Calculated properties

compound; space group; system; theory; specific Sharvin conductance, (001) plane [×10¹⁵ S/m²]; specific Sharvin conductance, (110) plane [×10¹⁵ S/m²]; specific Sharvin conductance, (111) plane [×10¹⁵ S/m²]
MgCuSn; F-43m; r2SCAN structure; HSE; 0.703; 0.687; 0.713